First-principles data

r2SCAN+D3(BJ) predicts that cubic NO2 (Im-3) has a lattice constant a of 7.609 Å, a density of 2.081 g/cm³ and a mean distance to the nearest neighbour of 1.197 Å. Experimentally, it has a = 7.77 Å (NO2 type (C26), cubic) and a density of 1.979 g/cm³ (solid, 78 K). r2SCAN gives tetragonal gold aluminum titanium oxide AuAlTi2O6 (P4/mmm, No. 123) (under 12 GPa pressure) a lattice constant a of 3.734 Å, a lattice constant c of 7.458 Å, a density of 6.639 g/cm³, a mean distance to the nearest neighbour of 1.992 Å, a shortest distance from Al to its first shell of neighbours of 2.349 Å and a longest distance from Al to its first shell of neighbours of 2.640 Å. r2SCAN predicts that orthorhombic Cu2SiSe2S (Cmc21, No. 36) has a lattice constant a of 11.43 Å, a lattice constant b of 6.578 Å, a lattice constant c of 6.223 Å, a density of 4.901 g/cm³ and a mean distance to the nearest neighbour of 2.243 Å. PBEsol gives orthorhombic FeCo4Pd2Pt3 intermetallic (Pmm2, No. 25) a lattice constant a of 2.650 Å, a lattice constant b of 3.675 Å, a lattice constant c of 13.27 Å, a density of 14.00 g/cm³, a mean distance to the nearest neighbour of 2.615 Å and a shortest distance from Fe to its first shell of neighbours of 2.631 Å.